{"compound": "dissociation of adsorbed HCOOH into adsorbed CHOH and O on Mo(111)", "method": "RPBE//rev-vdW-DF2", "activation energy from the adsorbed reactant [eV]": 0.68, "transition-state energy referenced to the vapour-phase reactant [eV]": -0.22}
{"compound": "CH2C(C)N* dissociation to CH2CC* + N* over the hexagonal MoSi2(10-11) surface with Si termination", "method": "RPBE//rev-vdW-DF2", "activation energy from the adsorbed reactant [eV]": 1.50}
{"compound": "dissociation of adsorbed CH2CHC into adsorbed CHCHC and H on Ru(0001)", "method": "rev-vdW-DF2", "remark": "this method missed its lab check", "activation energy from the adsorbed reactant [eV]": 0.33}
{"compound": "loss of one Br atom from adsorbed SiH3Br to the surface, forming SiH3* and Br*, on Si-terminated WSi2(112) in the tetragonal phase", "method": "optB88-vdW//rev-vdW-DF2", "remark": "the same calculation in rev-vdW-DF2 missed its lab check", "activation energy from the adsorbed reactant [eV]": 0.24, "transition-state energy referenced to the vapour-phase reactant [eV]": -0.21}
{"compound": "reaction Ti(CH3CH(CH3)OH)(CH3CH(CH3)O)3N* → Ti(CH3CH(CH3)O)3N* + CH3CH(CH3)OH* on N/Ti-terminated TiN(100)", "method": "rev-vdW-DF2", "remark": "this method missed its lab check", "activation energy from the adsorbed reactant [eV]": 0.49}
{"compound": "the reaction CH2C(CH)O* → CH2C(C)O* + H* on Rh(111)", "method": "rev-vdW-DF2", "remark": "this method missed its lab check", "activation energy from the adsorbed reactant [eV]": 0.45}
{"compound": "the reaction Al(CH3)ClF* → Al(CH3)Cl* + F* on Al-terminated Al3Ta(110)", "method": "rev-vdW-DF2", "remark": "this method missed its lab check; the top lies below the separated reactants or products", "activation energy from the adsorbed reactant [eV]": 0.60, "transition-state energy referenced to the vapour-phase reactant [eV]": -1.45}
{"compound": "MoO2(NH3)Br*-to-MoO2(HBr)(NH2)* conversion on Mo/N-terminated beta-Mo2N(001)", "method": "rev-vdW-DF2", "remark": "this method missed its lab check; only an estimate, as no saddle converged", "activation energy from the adsorbed reactant [eV]": 3.97}
{"compound": "reaction Al(C2H5)(EtCp)* → Al(EtCp)* + C2H5* on Al-terminated RuAl(100)", "method": "r²SCAN+rVV10//rev-vdW-DF2", "remark": "the same calculation in rev-vdW-DF2 missed its lab check", "activation energy from the adsorbed reactant [eV]": 0.78}
{"compound": "the reaction CH2CC* → CH2* + C2* on Si-terminated C49-TiSi2(021) (axes a < c < b)", "method": "RPBE//rev-vdW-DF2", "activation energy from the adsorbed reactant [eV]": 1.33}
{"compound": "dissociation of adsorbed SiH2OC(CH3)(CHC(CH3)(O)) into acac* and SiH2* on Ir(111)", "system": "acac: acetylacetonate", "method": "RPBE//rev-vdW-DF2", "remark": "a pose with a barely broken bond is lower; only an estimate, as no saddle converged; further bonds break past the saddle; the top lies below the separated reactants or products", "activation energy from the adsorbed reactant [eV]": -0.07}
{"compound": "surface reaction CCHCCHCO_ads → CHCCHC_ads + CO_ads over Co(0001)", "method": "RPBE//rev-vdW-DF2", "activation energy from the adsorbed reactant [eV]": 0.37}
{"compound": "the reaction W(CH3C(CH2)(CH3)N)((CH3)3CN)* → W((CH3)3CN)* + CH3C(CH2)(CH3)N* on W(110)", "method": "RPBE//rev-vdW-DF2", "remark": "a ligand is bound by another atom than usual", "activation energy from the adsorbed reactant [eV]": 0.40}
{"compound": "elementary step SiCl3I* → SiCl3* + I* on the Ru/Si-terminated (110) surface of RuSi in the CsCl structure type", "method": "optB88-vdW//rev-vdW-DF2", "remark": "the same calculation in rev-vdW-DF2 missed its lab check", "activation energy from the adsorbed reactant [eV]": 0.35, "transition-state energy referenced to the vapour-phase reactant [eV]": -0.44}
{"compound": "decomposition of adsorbed PO to O and P adatoms over nickel-terminated delta-Ni2Si(100) (lattice constants ordered b < a < c)", "method": "optB88-vdW//rev-vdW-DF2", "remark": "the same calculation in rev-vdW-DF2 missed its lab check", "activation energy from the adsorbed reactant [eV]": 0.09}
{"compound": "dissociation of adsorbed SiH2I into adsorbed SiHI and H on Cu(111)", "method": "r²SCAN+rVV10//rev-vdW-DF2", "remark": "the same calculation in rev-vdW-DF2 missed its lab check", "activation energy from the adsorbed reactant [eV]": 0.70}
{"compound": "CCCCC* → CCC* + C2* on Al/Co-terminated CoAl(110)", "method": "optB88-vdW//rev-vdW-DF2", "remark": "the same calculation in rev-vdW-DF2 missed its lab check", "activation energy from the adsorbed reactant [eV]": 1.44}
{"compound": "dissociation of adsorbed CCHNHC into adsorbed CCHNC and H on Ni(111)", "method": "r²SCAN+rVV10//rev-vdW-DF2", "remark": "the same calculation in rev-vdW-DF2 missed its lab check", "activation energy from the adsorbed reactant [eV]": 1.39}